DFT results

PBEsol gives a neutral titanium monovacancy (site 3 of 3) in Zr2Ti3NbN6 (Pm) (24-atom supercell) a density of states within about 0.4 eV of the Fermi level of 0.350 states/eV per atom.

r²SCAN-L gives Al substituting for Si (4-fold site) in Ca2Ir4ZnSi3 (P-4m2) (1 in 9) a density of states within about 0.4 eV of the Fermi level of 0.330 states/eV per atom.

r²SCAN gives a bismuth-on-antimony substitution in AuInSb (F-43m) (sublattice concentration 1/8) a density of states within about 0.4 eV of the Fermi level of 0.501 states/eV per atom.

rev-vdW-DF2 predicts that a neutral selenium interstitial in Hf3ZrSe6Te2 (P2/m) (24-atom supercell) has a density of states within about 0.4 eV of the Fermi level of 0.131 states/eV per atom.